GGA-PBEsol gives a 2D form of iron rhodium oxide FeRhO<sub>4</sub> a N(E) within ~0.2 eV of E<sub>F</sub> of 0.869 states/eV per atom, a spin polarization P close to the Fermi level of -19.18 % and a maximum spin magnetic moment on a single atom of 1.917 Bohr magnetons.